{"formula": "cleavage of the Si–Cl bond in the Si(SiH3)3–Cl cluster model of halogen-etched silicon by OH⁻ in aqueous solution", "case": "6 further explicit waters, etchant at 1 mol/L, direct path with no adduct", "xc": "ωB97M-V/C-PCM//B3LYP-D4", "remark": "this method missed its lab check", "ΔG of the reactant complex vs. separated reactants (25 °C) [kJ mol⁻¹]": 23.7, "G_rel of the product complex (25 °C, reference: infinitely separated reactants) [kJ mol⁻¹]": -84.3}